Computed values

Crystal  Symmetry  Method  Result
TaRhS$_4$  Pmn2$_1$  r2SCAN+rVV10  a-axis hole effective mass 1.3 mₑ; hole effective mass along b 2.1 mₑ; hole effective mass along c 7.3 mₑ
C$_{11}$H$_{15}$NO$_2$  P2$_1$  r2SCAN+rVV10  m* of holes at 3° from the a-axis 6.7 mₑ; hole effective mass along b 23 mₑ
MnGa$_2$Se$_4$ (manganese selenogallate)  I$\bar{4}$  r2SCAN  effective hole mass parallel to the ab plane 1.9 mₑ; hole effective mass along c 1.5 mₑ
Rb$_3$Pm$_2$ScTe$_6$  C2/m  r2SCAN+rVV10  a-axis hole effective mass 0.36 mₑ; hole effective mass along b 0.38 mₑ; m$_h$* (⊥ ab plane) 2.6 mₑ
CaAg$_2$ZnF$_8$  P$\bar{1}$  r2SCAN  m$_h$* (15° from b*) 4.5 mₑ; m* of holes at 14° from the a-axis 6.4 mₑ; hole band mass in a direction inclined at 17° to [001] 21 mₑ
TlNaSiO4  Pnma, No. 62  r2SCAN  hole effective mass along b 2.6 mₑ; a-axis hole effective mass 2.8 mₑ; hole effective mass along c 5.4 mₑ
K$_2$Li$_3$FeO$_4$  P2$_1$/c  r2SCAN+U  a-axis hole effective mass 1.8 mₑ; m$_h$* (⊥ ab plane) 40 mₑ; hole effective mass along b 44 mₑ
RbK3Np2Te6  C2/m  r2SCAN+rVV10  hole effective mass along b 0.51 mₑ; hole effective mass along c 3.1 mₑ
Ag2GeSeS2  Cmc21  r2SCAN  a-axis hole effective mass 0.74 mₑ; hole effective mass along c 1.1 mₑ; hole effective mass along b 1.2 mₑ
LiErW$_2$O$_8$  P2/c  r2SCAN  hole effective mass along b 2.5 mₑ; hole effective mass at 10° from [10$\bar{1}$] 3.0 mₑ; hole effective mass at 29° from the a* axis 8.8 mₑ
CaZn$_7$O$_8$  P3m1  r2SCAN  effective hole mass parallel to the ab plane 2.4 mₑ; hole effective mass along c 3.1 mₑ
KCaVCl6  P-31c  r2SCAN+U+rVV10  effective hole mass parallel to the ab plane 9.6 mₑ
LiCoP$_2$O$_7$  P2$_1$  r2SCAN+U  a-axis hole effective mass 2.8 mₑ
GeH$_3$SBr$_3$  Pc  r2SCAN+rVV10  m* of holes at 16° from the a-axis 0.17 mₑ; m$_h$* (16° from c*) 0.22 mₑ; hole effective mass along b 0.29 mₑ
FrRuS2O8  C2/m, No. 12  r2SCAN  a-axis hole effective mass 4.2 mₑ; hole effective mass along b 5.8 mₑ
FrVBr3  P63/mmc  r2SCAN+U+rVV10  effective hole mass parallel to the ab plane 14 mₑ; hole effective mass along c 5.3 mₑ
Ag2Cr3TaS8  P1  r2SCAN  hole effective mass at 8° from [110] 1.1 mₑ; hole effective mass at 16° from [1$\bar{1}$0] 2.4 mₑ; m$_h$* (⊥ ab plane) 31 mₑ
Rb4Cu2BiSb  Amm2  r2SCAN+rVV10  hole effective mass along c 0.77 mₑ; a-axis hole effective mass 1.0 mₑ; hole effective mass along b 11 mₑ
AgBiP$_2$S$_6$  P$\bar{1}$  r2SCAN+rVV10  hole effective mass at 11° from [110] 0.93 mₑ; hole effective mass at 5° from [1$\bar{1}$0] 2.8 mₑ; hole effective mass along c 17 mₑ
Ti$_2$Br$_3$Cl$_3$  Pm  r2SCAN+U+rVV10  hole effective mass along b 1.0 mₑ; m* of holes at 5° from the a-axis 35 mₑ
TlSr$_2$SbO$_6$  P2$_1$/c  r2SCAN  hole effective mass along b 3.1 mₑ; hole band mass in a direction inclined at 6° to [001] 3.2 mₑ; hole effective mass at 6° from the a* axis 4.3 mₑ
ferroelectric caesium dihydrogen arsenate  -  r2SCAN  hole effective mass along b 8.4 mₑ; hole effective mass along c 13 mₑ; a-axis hole effective mass 29 mₑ
YScIrO6  P-31c  r2SCAN  effective hole mass parallel to the ab plane 3.5 mₑ; hole effective mass along c 4.3 mₑ
Mg$_2$MnN$_2$  C2/m  r2SCAN  hole effective mass along b 0.58 mₑ; hole effective mass at 25° from [101] 1.8 mₑ; hole effective mass at 2° from [10$\bar{1}$] 3.0 mₑ
InGa2N3  Cmc21  r2SCAN  a-axis hole effective mass 1.4 mₑ; hole effective mass along b 1.4 mₑ; hole effective mass along c 1.8 mₑ
PtHBr  Ama2  r2SCAN+rVV10  a-axis hole effective mass 1.2 mₑ; hole effective mass along b 2.8 mₑ; hole effective mass along c 3.1 mₑ
CsPd(SO$_4$)$_2$  C2/m  r2SCAN  hole effective mass along b 4.1 mₑ; a-axis hole effective mass 14 mₑ
K$_2$NaAgSe$_2$  Ibam  r2SCAN+rVV10  hole effective mass along c 0.88 mₑ; a-axis hole effective mass 1.2 mₑ
Ni$_{15}$Ti$_4$O$_{24}$  P$\bar{3}$m1  r2SCAN+U  effective hole mass parallel to the ab plane 2.2 mₑ; hole effective mass along c 45 mₑ
Ba$_3$Ga$_2$O$_6$  I4/mmm  r2SCAN  effective hole mass parallel to the ab plane 1.0 mₑ
Al$_4$V$_2$O$_9$  P$\bar{3}$c1  r2SCAN+U  effective hole mass parallel to the ab plane 4.6 mₑ; hole effective mass along c 8.1 mₑ
LiCaGaP$_2$  C2/m  r2SCAN  hole effective mass along b 0.19 mₑ; m$_h$* (11° from c*) 0.66 mₑ; m* of holes at 11° from the a-axis 6.6 mₑ